r2SCAN gives La4IrPd (C2/c) a partial DOS of La 5d states at E$_{F}$ per eV and La atom of 1.14, a partial DOS of La 4f states at E$_{F}$ per eV and La atom of 0.10, a partial DOS of Ir 5d states at E$_{F}$ per eV and Ir atom of 0.19 and a partial DOS of Pd 4d states at E$_{F}$ per eV and Pd atom of 0.098.

r2SCAN+rVV10 predicts that Sr$_{2}$GaSnSe$_{5}$ (Cmc2$_{1}$) has a partial DOS of Sr 4d states at E$_{F}$ per eV and Sr atom of 0.11, a partial DOS of Ga 4s states at E$_{F}$ per eV and Ga atom of 0.079, a partial DOS of Ga 4p states at E$_{F}$ per eV and Ga atom of 0.072, a partial DOS of Sn 5s states at E$_{F}$ per eV and Sn atom of 0.98, a partial DOS of Sn 5p states at E$_{F}$ per eV and Sn atom of 0.13 and a partial DOS of Se 4p states at E$_{F}$ per eV and Se atom of 0.37.

r2SCAN gives Ca$_{2}$AgGa$_{7}$ (P4mm) a partial DOS of Ca 3d states at E$_{F}$ per eV and Ca atom of 0.17, a partial DOS of Ag 4d states at E$_{F}$ per eV and Ag atom of 0.044, a partial DOS of Ga 4s states at E$_{F}$ per eV and Ga atom of 0.043 and a partial DOS of Ga 4p states at E$_{F}$ per eV and Ga atom of 0.19.

r2SCAN predicts that Hf$_{2}$Ni$_{9}$Te (P4/mmm) has a partial DOS of Hf 5d states at E$_{F}$ per eV and Hf atom of 0.12, a partial DOS of Ni 3d states at E$_{F}$ per eV and Ni atom of 0.37, a partial DOS of Te 5s states at E$_{F}$ per eV and Te atom of 0.020 and a partial DOS of Te 5p states at E$_{F}$ per eV and Te atom of 0.59.

r2SCAN gives YZr3C2S2 (P3m1) a partial DOS of Y 4d states at E$_{F}$ per eV and Y atom of 0.59, a partial DOS of Zr 4d states at E$_{F}$ per eV and Zr atom of 0.66, a partial DOS of C 2p states at E$_{F}$ per eV and C atom of 0.066 and a partial DOS of S 3p states at E$_{F}$ per eV and S atom of 0.051.

r2SCAN gives ordered Ta$_{0.75}$Nb$_{0.25}$ (Fm$\bar{3}$m) a partial DOS of Ta 5d states at E$_{F}$ per eV and Ta atom of 1.07 and a partial DOS of Nb 4d states at E$_{F}$ per eV and Nb atom of 1.08.

r2SCAN+U gives MnOF (Pm) a partial DOS of Mn 3d states at E$_{F}$ per eV and Mn atom of 0.094, a partial DOS of O 2p states at E$_{F}$ per eV and O atom of 0.058 and a partial DOS of F 2p states at E$_{F}$ per eV and F atom of 0.012.

r2SCAN gives Co$_{5}$Ni$_{6}$Rh (Cmmm) a partial DOS of Co 3d states at E$_{F}$ per eV and Co atom of 0.72, a partial DOS of Ni 3d states at E$_{F}$ per eV and Ni atom of 0.47 and a partial DOS of Rh 4d states at E$_{F}$ per eV and Rh atom of 0.64.

r2SCAN gives Ni$_{3}$N (P6$_{3}$22) a partial DOS of Ni 3d states at E$_{F}$ per eV and Ni atom of 0.57 and a partial DOS of N 2p states at E$_{F}$ per eV and N atom of 0.23.

r2SCAN predicts that Ba8IrPt2In (P2/m) has a partial DOS of Ba 5d states at E$_{F}$ per eV and Ba atom of 0.49, a partial DOS of Ir 5d states at E$_{F}$ per eV and Ir atom of 0.091, a partial DOS of Pt 5d states at E$_{F}$ per eV and Pt atom of 0.044, a partial DOS of In 5s states at E$_{F}$ per eV and In atom of 0.030 and a partial DOS of In 5p states at E$_{F}$ per eV and In atom of 0.99.

r2SCAN predicts that ScCr$_{2}$B$_{6}$ (Immm) has a partial DOS of Sc 3d states at E$_{F}$ per eV and Sc atom of 0.31, a partial DOS of Cr 3d states at E$_{F}$ per eV and Cr atom of 1.09 and a partial DOS of B 2p states at E$_{F}$ per eV and B atom of 0.11.

r2SCAN+rVV10 gives Ta$_{3}$Se$_{4}$S$_{2}$ (P3m1) a partial DOS of Ta 5d states at E$_{F}$ per eV and Ta atom of 0.99, a partial DOS of Se 4p states at E$_{F}$ per eV and Se atom of 0.13 and a partial DOS of S 3p states at E$_{F}$ per eV and S atom of 0.15.